Computed values

Within GFN1-xTB (tight binding), trigonal In2GaN3 (P3m1) is found to have a mean atomic volume of 16 Å³/atom. Within DFT (PBE), cubic Li3SbS4 (P-43m) is found to have an incompressibility of 10 GPa. orthorhombic PbSnSTe (Pmm2) ((001) biaxial strain, ε = -0.5%) was studied in DFT (PBE), where its strain energy Es equals 0.408 meV/atom and its average in-plane normal stress (+ tensile, − compressive) equals -0.419 GPa. Within HSE06@PBE, trigonal Ca3SnI8 (P3m1) is found to have a computed band-gap energy of 2.7 eV. Mg2H2GeO5 (Imm2) was studied in PBE+D3(BJ), where its harmonic mean of the directional hole effective masses equals 5.944 m0. monoclinic CrFeB8 (C2/m) was studied in DFT (PBE), where its mean atomic volume equals 7 Å³/atom. monoclinic InGa3Al2As6 (C2) was studied in DFT (PBE), where its harmonic mean of the directional hole effective masses equals 0.094 m0. Within PET-OMat-S (machine-learned potential), tetragonal Cs6CoZnCl10 (I-42m) (-2.4% [110] uniaxial strain) is found to have a mean atomic volume of 36 Å³/atom.